Simulation summary

With PBEsol + transition-state theory with r2SCAN vibrations, we obtain for Pd$_{2}$Si [P$\bar{6}$2m, #189] (Si-rich by 0.2 at.%) (remark: the same calculation in r2SCAN missed its lab check on diffusion in compounds; the vibrations may not be converged with the k-points; a lower path may exist; the crystal distorts easily, so it may depend on the cell; may be far off, as the crystal is nearly unstable) a lg(D$_{⊥c}$/(cm²/s)) for net, non-tracer transport of complete formula units, T = 100 °C of -35.6, a lg(D$_{⊥c}$/(cm²/s)) for net, non-tracer transport of complete formula units, T = 300 °C of -23.5 and a lg(D$_{⊥c}$/(cm²/s)) for net, non-tracer transport of complete formula units, T = 400 °C of -20.1.